First-principles data

30° Shockley partial dislocation with an Cr interstitial in Si (No. 227) (Burgers vector 1/6⟨112⟩, line along ⟨110⟩, glide plane (111), core structure: glide set, with its core atoms paired along the line, one defect per 15.4 Å of line) was studied in HSE06 on r2SCAN geometries (remark: not checked against measurements), where its most stable charge state (at the core, Fermi level at mid-gap) equals 1 e and its most stable charge state (in the bulk, Fermi level at mid-gap) equals 1 e.